DFT results

According to r2SCAN+rVV10//rev-vdW-DF2, atomic N adlayer on Co/Si-terminated CoSi(100) (1.17 nm² surface supercell) (remark: not checked against measurements; the surface itself rearranges; at best metastable in rev-vdW-DF2; may be far too high, as forms that rebuild the surface were set aside; the slab's lower magnetic state isn't used) has an average formation energy per adsorbed species at 12.8 per square nanometre, relative to N2 in the gas phase of -0.04 eV.

According to RPBE//rev-vdW-DF2, a cyclopentadienyl overlayer on TaSi2(10-12) (Si-terminated) (2.04 nm² surface supercell) (remark: not checked against measurements; a forced packing, past saturation) has an adlayer formation energy per adsorbate at 5.9/nm², with gaseous CH4 and H2 as reference states of 8.16 eV.